Simulation summary

crystal	symmetry	system	method	exothermicity of H<sub>2</sub> uptake (RPA) [eV per molecule]
Zr4Ir	P-421c	reaction: uptake_H2	the RPA on a reaction (on r²SCAN's orbitals)	2.66